Calculated properties

compound & space group & functional & mean atomic volume [Å^3/atom] \\
\hline
Y2OTe2 & P-6m2 & AM05 & 26.9 \\